DFT results

We ran CHGNet 0.3.0 (machine-learned potential) on trigonal Ca3CdNb2O9 in P-3m1 and found that its elastic stiffness constant C11 is 25.15 GPa, its elastic stiffness constant C12 is 238.9 GPa, its elastic stiffness constant C13 is 72.52 GPa, its elastic stiffness constant C33 is 148.6 GPa and its elastic stiffness constant C44 is -20.94 GPa.

When monoclinic CaFeRhP2 in C2 is calculated with PET-OMat-S (machine-learned potential), the bulk modulus K is 86 GPa.

When monoclinic La4FeAg2 in C2/m (P = 6 GPa) is calculated with r2SCAN, the electronic DOS in a window of about ±0.2 eV centered on the Fermi energy is 0.897 states/eV per atom.

When A15 Ta3Au in Pm-3n is calculated with EAM (force field), the bulk modulus K is 178 GPa.

When monoclinic In3Ga2As2Sb3 in C2 is calculated with TPSS (remark: doubtful: it includes the strain energy of another functional's geometry), the formation energy is -0.15 eV atom⁻¹.

We ran PBEsol on tetragonal Ta2Co3NiSi4 in P-4m2 (constrained to the Hf2Co3NiSi4 lattice) and found that its net magnetization is 0.07 μB per atom.

We ran SevenNet-l3i5 (machine-learned potential) on Mn3N in P6322 (+0.8% biaxial strain in the (10-10) plane) and found that its volume per atom is 10.7 Å3/atom.

When hexagonal Zn4Pd2GaAl in P-6m2 is calculated with PBEsol, the formation energy is -0.37 eV atom⁻¹.

We ran HSE06 on tetragonal Ti2CoAu in P4/mmm (remark: doubtful: it includes the strain energy of another functional's geometry) and found that its formation energy is -0.40 eV atom⁻¹.

When rhombohedral SnAt2 in R-3m is calculated with rVV10, the volume per atom is 43.8 Å3/atom.

We ran r2SCAN+rVV10 on Pb3SeTe2 in P-3m1 and found that its mass density is 8.152 g/cc, its mean NN distance is 3.167 Å, its lattice parameter a is 4.513 Å, its cell length c is 11.04 Å and its avg. 1NN shell distance (Pb site) is 3.181 Å.

When monoclinic Mg2MnIBr5 in Cm (alternating spin-up and spin-down (010) planes) is calculated with r2SCAN+rVV10, the mass density is 4.143 g/cc and the mean NN distance is 2.684 Å.